{"formula": "OsO4", "sg": "I-42m", "case": "at 4 GPa", "xc": "HSE06+D3", "volume change [%]": -21.15}
{"formula": "Al₂WO₆", "sg": "P-31m", "case": "at a pressure of 2.5 GPa", "xc": "DFT-r2SCAN", "volume change [%]": -0.905}
{"formula": "ZnSiN2", "sg": "R3m", "case": "at 20 GPa", "xc": "r²SCAN+D3(BJ)", "volume change [%]": -8.074}
{"formula": "AsP", "sg": "P-3m1", "case": "at a pressure of 6 GPa", "xc": "r²SCAN+D3(BJ)", "volume change [%]": -17.24}